Relaxed structures from a DFT study of interstitial S at the 1/2⟨111⟩ edge dislocation in Ta (Im-3m)

They can include metastable forms and reference structures, such as a clean host or a free molecule. Learned potentials proposed many of the starting structures, and made any amorphous part.

The defect in the perfect supercell (STa216), relaxed in PBEsol with the first 30 atoms held:
217
Lattice="22.7373 0 0 11.3687 20.8855 4.0194 0 0 8.0389" pbc="T T T"
Ta 14.211 0 0
Ta 15.158 0 2.68
Ta 15.158 4.641 2.68
Ta 15.158 9.283 2.68
Ta 12.316 13.924 2.68
Ta 15.158 13.924 2.68
Ta 18 13.924 2.68
Ta 14.211 11.603 4.019
Ta 19.895 16.244 4.019
Ta 31.264 16.244 4.019
Ta 16.106 0 5.359
Ta 13.263 13.924 5.359
Ta 16.106 13.924 5.359
Ta 24.632 18.565 5.359
Ta 27.474 18.565 5.359
Ta 15.158 2.321 6.699
Ta 15.158 6.962 6.699
Ta 15.158 11.603 6.699
Ta 9.474 16.244 6.699
Ta 20.843 16.244 6.699
Ta 14.211 13.924 8.039
Ta 17.053 13.924 8.039
Ta 25.58 18.565 8.039
Ta 28.422 18.565 8.039
Ta 16.106 11.603 9.379
Ta 10.421 16.244 9.379
Ta 21.79 16.244 9.379
Ta 23.685 18.565 10.719
Ta 26.527 18.565 10.719
Ta 29.369 18.565 10.719
Ta 4.729 2.278 1.318
Ta 7.578 2.322 1.34
Ta 10.421 2.313 1.344
Ta 13.264 2.317 1.342
Ta 16.096 2.321 1.337
Ta 18.924 2.313 1.336
Ta 21.738 2.284 1.326
Ta 13.276 6.958 1.347
Ta 24.583 7.002 1.347
Ta 1.834 2.182 1.355
Ta 7.724 6.984 1.372
Ta 10.462 6.961 1.355
Ta 5.072 7.369 1.583
Ta 23.647 4.614 2.632
Ta 12.316 -0.002 2.679
Ta 3.793 4.596 2.723
Ta 9.482 4.631 2.696
Ta 12.322 4.634 2.687
Ta 17.987 4.645 2.671
Ta 20.817 4.639 2.669
Ta 6.657 4.651 2.705
Ta 9.52 9.296 2.698
Ta 12.329 9.284 2.688
Ta 17.997 9.288 2.679
Ta 20.836 9.292 2.682
Ta 23.667 9.312 2.695
Ta 6.705 9.371 2.74
Ta 9.48 13.931 2.683
Ta 20.839 13.927 2.68
Ta 23.678 13.932 2.683
Ta 29.371 13.953 2.688
Ta 26.512 9.415 2.752
Ta 2.823 2.262 3.991
Ta 5.68 2.322 4.003
Ta 8.526 2.318 4.02
Ta 11.367 2.316 4.022
Ta 14.208 2.32 4.02
Ta 17.038 2.321 4.013
Ta 19.865 2.316 4.005
Ta 22.701 2.301 3.975
Ta 11.382 6.955 4.038
Ta 14.216 6.96 4.022
Ta 17.049 6.965 4.017
Ta 19.888 6.972 4.009
Ta 22.732 6.969 4.004
Ta 25.587 6.992 4.01
Ta 8.541 11.616 4.03
Ta 11.38 11.608 4.025
Ta 17.051 11.606 4.02
Ta 19.89 11.609 4.021
Ta 22.726 11.611 4.023
Ta 25.565 11.639 4.042
Ta 28.427 11.652 4.048
Ta 11.368 16.233 4.017
Ta 14.214 16.23 4.016
Ta 17.058 16.237 4.017
Ta 22.734 16.246 4.021
Ta 25.574 16.253 4.022
Ta 28.418 16.256 4.023
Ta 11.34 20.835 4.011
Ta 17.059 20.865 4.018
Ta 19.899 20.883 4.021
Ta 22.739 20.883 4.019
Ta 31.24 20.871 4.016
Ta 8.566 6.968 4.058
Ta 5.741 6.99 4.161
Ta 24.575 4.613 5.217
Ta 18.934 4.648 5.34
Ta 21.751 4.635 5.321
Ta 13.267 18.534 5.347
Ta 4.729 4.611 5.368
Ta 7.584 4.634 5.374
Ta 10.428 4.631 5.369
Ta 13.268 4.638 5.362
Ta 16.1 4.643 5.357
Ta 7.616 9.302 5.403
Ta 10.451 9.287 5.373
Ta 13.278 9.282 5.366
Ta 16.109 9.283 5.359
Ta 18.949 9.287 5.357
Ta 21.791 9.285 5.359
Ta 24.637 9.281 5.375
Ta 27.493 9.341 5.387
Ta 10.426 13.927 5.358
Ta 18.947 13.926 5.361
Ta 21.785 13.925 5.362
Ta 24.622 13.934 5.368
Ta 27.469 13.945 5.369
Ta 30.32 13.939 5.364
Ta 10.415 18.548 5.355
Ta 16.114 18.544 5.353
Ta 18.951 18.564 5.358
Ta 21.79 18.565 5.359
Ta 30.309 18.56 5.361
Ta 3.804 2.188 6.627
Ta 23.611 2.232 6.638
Ta 6.649 2.291 6.683
Ta 9.48 2.311 6.696
Ta 12.319 2.316 6.7
Ta 17.987 2.319 6.691
Ta 20.796 2.307 6.68
Ta 6.669 6.989 6.746
Ta 9.499 6.963 6.709
Ta 12.329 6.958 6.707
Ta 17.994 6.969 6.692
Ta 20.835 6.972 6.683
Ta 23.659 6.952 6.672
Ta 26.523 7.008 6.656
Ta 9.497 11.617 6.705
Ta 12.33 11.608 6.702
Ta 18 11.605 6.7
Ta 20.84 11.607 6.699
Ta 23.678 11.606 6.704
Ta 26.521 11.629 6.721
Ta 6.65 11.653 6.712
Ta 12.319 16.236 6.696
Ta 15.163 16.236 6.696
Ta 18.005 16.241 6.697
Ta 23.681 16.248 6.701
Ta 26.522 16.253 6.702
Ta 29.367 16.252 6.702
Ta 12.298 20.836 6.686
Ta 15.165 20.859 6.677
Ta 18.008 20.882 6.694
Ta 20.846 20.881 6.699
Ta 29.355 20.881 6.696
Ta 32.188 20.872 6.694
Ta 2.507 4.234 7.795
Ta 5.734 4.601 8.031
Ta 8.56 4.627 8.045
Ta 11.378 4.632 8.044
Ta 14.21 4.639 8.041
Ta 17.04 4.645 8.032
Ta 19.854 4.642 8.023
Ta 22.592 4.619 8.007
Ta 11.392 9.29 8.043
Ta 14.22 9.282 8.042
Ta 17.053 9.286 8.037
Ta 19.896 9.29 8.034
Ta 22.738 9.281 8.039
Ta 5.745 9.421 8.023
Ta 8.533 13.94 8.043
Ta 11.376 13.929 8.038
Ta 19.895 13.923 8.039
Ta 22.734 13.924 8.04
Ta 25.571 13.944 8.045
Ta 11.365 18.549 8.034
Ta 14.216 18.543 8.029
Ta 17.064 18.555 8.03
Ta 19.9 18.563 8.036
Ta 22.739 18.563 8.038
Ta 31.259 18.561 8.04
Ta 8.578 9.319 8.053
Ta 25.588 9.324 8.06
Ta 28.418 13.954 8.051
S 3.79 5.801 8.709
Ta 13.258 20.836 9.35
Ta 16.106 6.965 9.377
Ta 18.938 6.971 9.374
Ta 21.756 6.976 9.372
Ta 10.445 11.617 9.382
Ta 13.274 11.607 9.381
Ta 18.947 11.606 9.379
Ta 21.787 11.605 9.377
Ta 24.626 11.624 9.38
Ta 7.607 11.654 9.387
Ta 27.483 11.669 9.399
Ta 13.267 16.233 9.375
Ta 16.111 16.236 9.376
Ta 18.951 16.242 9.377
Ta 24.627 16.252 9.381
Ta 27.471 16.258 9.382
Ta 30.317 16.256 9.381
Ta 16.12 20.849 9.356
Ta 18.959 20.878 9.375
Ta 21.795 20.88 9.377
Ta 24.634 20.883 9.379
Ta 30.305 20.88 9.373
Ta 33.144 20.872 9.368
Ta 26.521 13.954 10.722
Ta 12.314 18.535 10.71
Ta 15.164 18.535 10.714
Ta 18.007 18.556 10.715
Ta 20.846 18.561 10.718
Ta 32.205 18.557 10.715
Ta 14.202 20.819 12.037
Ta 28.411 20.882 12.056
